| formula | space group | system | method | remark | result |
|---|---|---|---|---|---|
| amorphous indium zinc oxide with an atomic In:Zn ratio of 1:1 | - | Zn atom (bonded to 3 O; 3.78 Å from the defect) at an O vacancy (charge 0; the missing O was bonded to 1 In and 2 Zn; nearest metals Zn at 1.7 Å, In at 1.8 Å, Zn at 2.3 Å, Zn at 3.4 Å and Zn at 3.5 Å) | r2SCAN | such values missed their lab check; a learned potential made the glass; the structure isn't a minimum in HSE06 | quadrupole coupling C_Q of ⁶⁷Zn 47.6 MHz; field-gradient asymmetry η 0.23 |
| dissociation of Al(Me-amd)(C2H5)* into Al(Me-amd)* and C2H5* on Al/Ru-terminated RuAl(110) | - | Me-amd: N,N'-dimethylacetamidinate | r²SCAN+rVV10//rev-vdW-DF2 | the same calculation in rev-vdW-DF2 missed its lab check; the slab's lower magnetic state isn't used | activation barrier from the adsorbed reactant 0.17 eV |
| amorphous indium gallium zinc oxide with an atomic ratio of In:Ga:Zn = 5:1:3 | - | Zn atom (bonded to 4 O; 3.96 Å from the defect) at an O vacancy (charge 0; the missing O was bonded to 4 In; nearest metals In at 1.8 Å, In at 1.9 Å, In at 1.9 Å, In at 3.6 Å and In at 3.7 Å) | r2SCAN | not checked against measurements; a learned potential made the glass; with the core hole its sign may differ | initial-state Zn 1s binding-energy shift (relative to its element's mean in the defect-free film) 0.11 eV; initial-state Zn 1s binding-energy shift (relative to the same atom without the defect) -0.04 eV |
| pristine tetragonal SrTiO3(001) with TiO2 termination | - | etch step *TiCl + HCl(g) → *TiCl-Cl + H (on 1 O) (HCl splitting its H-Cl bond; once the site has reacted with 1 HCl), cell area 1.21 nm² | rev-vdW-DF2//r²SCAN+rVV10 | not checked against measurements; a higher saddle may lie on the way; the saddle covers only a later part of the step; the saddle may be that of another motion | activation barrier (from the adsorbed state) 0.41 eV; transition-state energy (relative to the separated reactants) -0.39 eV |
| cleavage of the Si–N bond by aqueous OH⁻ in the SiF3-N(CH3)2 cluster model of SiCN | - | with 3 extra explicit water molecules and 1 M etchant, via an associative route | PBE0-D3(BJ)/SMD//B3LYP-D4 | this method missed its lab check; the change with temperature is unreliable; ωB97M-V's Si-N barriers are far below those from measured etch rates | log10 of the Eyring rate per bond in s⁻¹ (80 °C, 1 mol/L of etchant) 4.2 |
| SiHF3(ads) on HfSi(210) (Si-term., b < c < a) | - | - | detailed balance with unit sticking on r²SCAN+rVV10//rev-vdW-DF2 | the same calculation in rev-vdW-DF2 missed its lab check on binding energies; some starts fell apart, so it may be short-lived | log10 of the desorption rate constant in s⁻¹ (200 °C) 4.4; log10 of the desorption rate constant in s⁻¹ (300 °C) 6.5; log10 of the desorption rate constant in s⁻¹ (400 °C) 8.0 |
| amorphous gallium zinc oxide with an atomic Ga:Zn ratio of 2:1 | - | O atom (bonded to 2 Ga and 1 Zn; 2.58 Å from the defect) at an O vacancy (charge +2; the missing O was bonded to 2 Ga and 1 Zn; nearest metals Zn at 1.8 Å, Ga at 2.1 Å, Ga at 2.6 Å, Zn at 3.0 Å and Ga at 3.3 Å) | LAK on r²SCAN geometries | such values missed their lab check; a learned potential made the glass | quadrupole coupling C_Q of ¹⁷O 6.00 MHz |
| zinc-blende CdTe | F-43m, No. 216 | Zr_Cd center, each chemical potential set to the energy per atom of the pure element | HSE06 | a hybrid suits this metal reservoir poorly; not checked against measurements | formation energy with Fermi level in mid gap 0.23 eV; most stable charge with Fermi level in mid gap 2 e; formation energy with Fermi level at valence band top (charge +2) -1.35 eV; formation energy with Fermi level at valence band top (charge +1) -0.55 eV; formation energy with Fermi level at valence band top (charge 0) 0.94 eV |
| AlN(10-10) passivated with one NH2 group on every outermost Al and one H atom on every outermost N | - | band of the rock of NH2 bonded to Hf (the lower in wavenumber of 2 such; 2 modes per cell) at the reacting site before the step N-H* + N-Hf(NH2)3* → (N)2Hf(NH2)2* + NH3 (earlier: HfCl4 binds at N-H and loses Cl as HCl, then NH3 replaces the grafted group's Cl with NH2, releasing HCl (three times)), simulation cell of 0.9 nm² | rev-vdW-DF2 | not checked against measurements; less sure, as it couples to atoms that were held | infrared intensity (per cell, field normal to the surface) 7.4 km/mol |
| Si(NH2)(OH)2-NHSiH3 + N(CH3)4⁺/OH⁻ reaction in water (Si–N cleavage, silicon nitride cluster model) | - | 3 more waters included explicitly, 1 mol dm⁻³ etchant with its components already associated, proceeds associatively | ωB97M-V/SMD//B3LYP-D4 | this method missed its lab check; the change with temperature is unreliable; probably overstates the barrier, as another protonated group would leave first; ωB97M-V's Si-N barriers are far below those from measured etch rates | Gibbs energy barrier at 80 °C (largest rise from the reactants or any minimum reached first) 66.4 kJ/mol; log10 of the Eyring rate per bond in s⁻¹ (80 °C, 1 mol/L of preassociated etchant) 3.1 |
| Cu3Al | Pmmn | free-standing 1.26 nm thick (100) film, with the a axis shorter than b, 6 atomic layers, 300 K, current along [010] | r2SCAN | not checked against measurements | ballistic conductance per width 13.9 G₀/nm; ballistic conductance per cross-sectional area 0.859 ×10¹⁵ S/m²; ratio to the bulk's ballistic conductance per area 0.912; ratio to the bulk's conductivity (at the same constant relaxation time) 0.756 |
| diamond cubic Si | Fd-3m, No. 227 | Te_Si–Al_Si complex, charge 0, spin 1/2, about C3v symmetry, nucleus: Te with 3 Si at 2.62 Å and 1 Al at 2.69 Å, part of the defect, 2.62 Å from the atom with the most spin | HSE06 | the cell is far too small for this state | net spin on the atom (in its Voronoi cell) 0.026 electrons; net s spin on the atom (in its PAW sphere) 0.031 electrons; net p spin on the atom (in its PAW sphere) -0.009 electrons; net d spin on the atom (in its PAW sphere) 0.003 electrons |
| LaAlO3 in non-crystalline form | - | one Kr atom, at one cell's bottleneck, in a ring of 2 Al, 2 La and 4 O atoms, centred 2.11 Å from the nearest atom of the undisturbed glass, closest contact Kr to O 2.54 Å | r²SCAN+rVV10 | not checked against measurements; a learned potential made the glass; bonds of the glass change; a lower path may be missing | barrier to permeation (highest point of the easiest path through the glass, relative to the free gas) 4.57 eV; zero-point correction to the barrier to permeation 0.03 eV |
| fragmentation of surface-bound Co(CO)3(NO) into Co(CO)3 and NO adsorbates on Si-terminated CoSi2(111) after preadsorption of 5.4 × 10¹⁴ Co atoms/cm² | - | A = 1.12 nm² | optB88-vdW//rev-vdW-DF2 | the same calculation in rev-vdW-DF2 missed its lab check on clean surfaces' barriers; an adsorbed state may be short-lived; it may split as it lands | activation barrier from the adsorbed reactant 0.76 eV |
| molybdenum phosphide (MoP) | P-6m2, No. 187 | Mn diffusing by the vacancy mechanism, on the Mo sublattice, in a pair with one Mo vacancy | RPBE on r²SCAN geometries | not checked against measurements; activation energies built on it missed their lab check | migration barrier (within the (001) plane) 3.61 eV; upper bound on the migration barrier (in all three dimensions) 4.91 eV; top of the highest hop in which the guest moves (above the lowest guest-vacancy pair) 1.58 eV |
| α-GaN | - | Be_i–In_Ga complex, charge +2, Cs symmetry, atom: the defect's Be, with 3 N and 5 Ga as neighbours | r2SCAN | - | on-site force constant (stiffest axis, with all other atoms held) 20.5 eV/Å²; on-site force constant (middle axis, with all other atoms held) 17.3 eV/Å²; on-site force constant (softest axis, with all other atoms held) 8.25 eV/Å² |